Simulation summary

Calculations on trigonal K$_2$PbF$_6$ (P$\bar{3}$m1) with r2SCAN+rVV10 yield a heat of formation of -2.66 eV/atom.
Calculations on Ra5Cl2F8 (I4/mmm) with DFT (r2SCAN) yield a heat of formation of -3.87 eV/atom.
Calculations on triclinic BaSbSe$_2$F (P$\bar{1}$) with r2SCAN+rVV10 yield a heat of formation of -1.94 eV/atom.
With DFT (r2SCAN), we obtain for orthorhombic Y$_3$SbO$_7$ (Cmcm) a heat of formation of -3.25 eV/atom.
With PET-MAD, we obtain for the (100) surface of La2MgGe2 (P4/mbm) a MLIP transition-state energy for NH$_3$ dissociation on MLIP-relaxed structures of -0.58 eV, a MLIP molecular adsorption energy of NH$_3$ (MLIP-relaxed structures) of -1.16 eV and a NH$_3$ dissociation final-state energy E$_{FS}$ (adjacent fragments, ML potential energies and geometries) of -2.01 eV.
With VASP (HSE06 on PBE+U geometries), we obtain for Mg in Al12Ga24N36 an energy level above the valence-band maximum (VBM) of 0.3901 eV, a nonradiative hole capture barrier of 0.000805 eV, a log₁₀ of the hole capture coefficient C$_p$ of -4.71 cm³/s and a peak temperature in the DLTS spectrum of 159 K.
With DFT-PBE, we obtain for cubic AcPt (Fm$\bar{3}$m) a net spin moment of 0.00 μB/atom.
Calculations on ScThN2 (R-3m) with DFT (r2SCAN) yield a net spin moment of 0.00 μB/atom.